Computed values

Q: What does rev-vdW-DF2 give for an interstitial O atom beneath the Cu(111) surface (O coverage 15.8 atoms/nm² (8 per cell), most weakly bound atom at its most stable site 2.15–4.3 Å below the surface, the rest staying adsorbed) (remark: this method missed its lab check on pure metals; metastable, as a structure with a displaced host atom lies over 1 eV lower; reference state: magnetic, but relaxed without spin; reference state: metastable, as a structure with a displaced host atom lies over 1 eV lower)?
A: The energy relative to the adsorbed state O* is -1.64 eV.

Task: estimate the r2SCAN+rVV10 on rescaled rev-vdW-DF2 geometries result for subsurface interstitial O under the Ni-terminated δ-Ni2Si(100) surface (axes b < a < c, the most weakly bound atom of an adsorbed layer of 5.7 O atoms/nm² (3 per cell), with the others left on the surface, most stable site 2.15 to 4.3 Å deep) (remark: the same calculation in rev-vdW-DF2 missed its lab check on pure metals; reference state: metastable, as a structure with a displaced host atom lies lower).
Answer: energy relative to the adsorbed state O* 2.42 eV

Task: estimate the BEEF-vdW on rescaled rev-vdW-DF2 geometries result for subsurface interstitial O under the Al-terminated γ-TiAl(110) surface (indices of the four-atom cell, the most weakly bound atom of an adsorbed layer of 4.4 O atoms/nm² (3 per cell), with the others left on the surface, most stable site up to 2.15 Å deep) (remark: the same calculation in rev-vdW-DF2 missed its lab check on pure metals).
Answer: energy relative to the adsorbed state O* 0.79 eV

Q: What does RPBE on rescaled rev-vdW-DF2 geometries give for subsurface O interstitial at the Si-terminated CoSi2(111) surface (most favorable subsurface site in the top 2.58 Å for the most weakly adsorbed atom at a coverage of 10.1 O atoms per nm² (5 per supercell), the rest left on the surface) (remark: the same calculation in rev-vdW-DF2 missed its lab check on pure metals; the thin clean slab is slightly more stable with its upper planes slid; the layer reconstructs the surface, and other reconstructions may be lower; metastable, as a structure with a displaced host atom lies over 1 eV lower; reference state: metastable, as a structure with a displaced host atom lies lower)?
A: The energy relative to the adsorbed state O* is 1.10 eV.

Task: estimate the RPBE on rescaled rev-vdW-DF2 geometries result for subsurface interstitial O under the Ir(111) surface (the most weakly bound atom of an adsorbed layer of 10.3 O atoms/nm² (6 per cell), with the others left on the surface, most stable site up to 2.15 Å deep) (remark: the same calculation in rev-vdW-DF2 missed its lab check on pure metals).
Answer: energy relative to the adsorbed state O* 2.03 eV

Task: estimate the BEEF-vdW on rescaled rev-vdW-DF2 geometries result for subsurface O interstitial at the Si-terminated Mo3Si(110) surface (most favorable subsurface site in the top 2.15 Å for the most weakly adsorbed atom at a coverage of 4.4 O atoms per nm² (3 per supercell), the rest left on the surface) (remark: the same calculation in rev-vdW-DF2 missed its lab check on pure metals; a host atom moved far off its site).
Answer: energy relative to the adsorbed state O* 1.74 eV

Task: estimate the RPBE on rescaled rev-vdW-DF2 geometries result for subsurface O interstitial at the Al-terminated θ-CuAl2(001) surface (most favorable subsurface site in the top 2.15 Å for the most weakly adsorbed atom at a coverage of 9.6 O atoms per nm² (7 per supercell), the rest left on the surface) (remark: the same calculation in rev-vdW-DF2 missed its lab check on pure metals; the layer reconstructs the surface, and other reconstructions may be lower; a host atom moved far off its site).
Answer: energy relative to the adsorbed state O* -0.19 eV

Q: What does BEEF-vdW on rescaled rev-vdW-DF2 geometries give for subsurface O interstitial at the Al-terminated Al3Ti(110) surface (most favorable subsurface site in the top 2.15 Å for the most weakly adsorbed atom at a coverage of 5.7 O atoms per nm² (4 per supercell), the rest left on the surface) (remark: the same calculation in rev-vdW-DF2 missed its lab check on pure metals; reference state: metastable, as a structure with another adatom moved lies lower)?
A: The energy relative to the adsorbed state O* is 0.36 eV.

Q: What does r2SCAN+rVV10 on rescaled rev-vdW-DF2 geometries give for subsurface O_i beneath Al/Co-terminated CoAl(110) (most favorable subsurface site in the top 2.15 Å for the most weakly adsorbed atom at a coverage of 10.3 O atoms per nm² (7 per supercell), the rest left on the surface) (remark: the same calculation in rev-vdW-DF2 missed its lab check on pure metals; the slab may have a lower magnetic state; metastable, as a structure with another adatom moved lies lower; reference state: magnetic, but relaxed without spin)?
A: The energy relative to the adsorbed state O* is 1.28 eV.

Task: estimate the rev-vdW-DF2 result for subsurface interstitial O under the Si-terminated tetragonal WSi2(112) surface (the most weakly bound atom of an adsorbed layer of 4.8 O atoms/nm² (4 per cell), with the others left on the surface, most stable site up to 2.15 Å deep) (remark: this method missed its lab check on pure metals).
Answer: energy relative to the adsorbed state O* 2.33 eV

Task: estimate the r2SCAN+rVV10 on rescaled rev-vdW-DF2 geometries result for an interstitial O atom beneath the Rh(100) surface (O coverage 10.4 atoms/nm² (6 per cell), most weakly bound atom at its most stable site 2.15–4.3 Å below the surface, the rest staying adsorbed) (remark: the same calculation in rev-vdW-DF2 missed its lab check on pure metals; the layer reconstructs the surface, and other reconstructions may be lower).
Answer: energy relative to the adsorbed state O* 2.03 eV

Q: What does r2SCAN+rVV10 on rescaled rev-vdW-DF2 geometries give for subsurface O interstitial at the Al-terminated Al3Ta(110) surface (O coverage 4.3 atoms/nm² (3 per cell), most weakly bound atom at its most stable site 2.15–5 Å below the surface, the rest staying adsorbed) (remark: the same calculation in rev-vdW-DF2 missed its lab check on pure metals)?
A: The energy relative to the adsorbed state O* is 2.84 eV.

Q: What does RPBE on rescaled rev-vdW-DF2 geometries give for subsurface interstitial O under the Si-terminated C54-TiSi2(111) surface (axes a < b < c, the most weakly bound atom of an adsorbed layer of 10.3 O atoms/nm² (7 per cell), with the others left on the surface, most stable site up to 2.15 Å deep) (remark: the same calculation in rev-vdW-DF2 missed its lab check on pure metals; the clean surface is partly reconstructed; metastable, as a structure with another adatom moved lies lower; reference state: metastable, as a structure with one of the layer's atoms under the surface lies lower)?
A: The energy relative to the adsorbed state O* is 0.82 eV.

Task: estimate the rev-vdW-DF2 result for subsurface O_i beneath Al/Ni-terminated NiAl(110) (O coverage 10.0 atoms/nm² (7 per cell), most weakly bound atom at its most stable site 2.15–4.3 Å below the surface, the rest staying adsorbed) (remark: this method missed its lab check on pure metals).
Answer: energy relative to the adsorbed state O* 1.61 eV

Task: estimate the RPBE on rescaled rev-vdW-DF2 geometries result for subsurface interstitial O under the Al/Rh-terminated RhAl(110) surface (the most weakly bound atom of an adsorbed layer of 5.3 O atoms/nm² (4 per cell), with the others left on the surface, most stable site 2.15 to 4.3 Å deep) (remark: the same calculation in rev-vdW-DF2 missed its lab check on pure metals).
Answer: energy relative to the adsorbed state O* 3.52 eV